First-principles data

| compound | system | functional | remark | segregation energy relative to the same defect in bulk Si (negative = favorable) [eV] |
|---|---|---|---|---|
| diffusion of the pair of substitutional Ge and a vacancy on Si sites along the Σ5 (210)[001] symmetric tilt grain boundary in diamond-cubic Si | in the 0 charge state | DD-PBE0 | not checked against measurements | -1.83 |